DFT results

Task: estimate the r²SCAN+rVV10 result for V2AlC (vanadium aluminum carbide) in #160.
Answer: cell volume per atom 12 Å³ per atom

Task: estimate the r²SCAN result for Zr2Ti3VO2 in #44 ([010] axis strained uniaxially by -2.4%).
Answer: cell volume per atom 14 Å³ per atom